crystal & space group & functional & result \\
\hline
cubic WTeO6 & Fm-3m & r2SCAN meta-GGA & electron effective mass m* 0.32 m_0 \\
triclinic C13H19ClGeN2 & P-1 & r²SCAN+rVV10 & electric field gradient (EFG) Vzz at germanium nuclei -22.8 ×10²¹ V/m²; electric field gradient asymmetry η at the germanium nucleus 0.23; unsigned quadrupole coupling constant (QCC) of Ge 108 MHz; highest pure quadrupole resonance frequency of germanium 18.0 MHz; electric field gradient (EFG) Vzz at chlorine nuclei 12.9 ×10²¹ V/m²; electric field gradient asymmetry η at the chlorine nucleus 0.18 \\